formula & system & functional & remark & standard deviation over samples of the lowest formation energy plus long-range migration barrier (charge +1) [eV] \\
\hline
amorphous indium silicon oxide (In:Si = 5:1 in atomic ratio) with interstitial hydrogen & EF at the CBM, referenced to ½H₂ & DD-PBE0 & a learned potential made the glass; the activation energy is too high, to judge by measurements on In-Ga-Zn oxides & 0.13 \\
amorphous In₂O₃ containing an H_i defect & EF at the CBM, referenced to ½H₂ & HISS & a learned potential made the glass; the activation energy is too high, to judge by measurements & 0.08 \\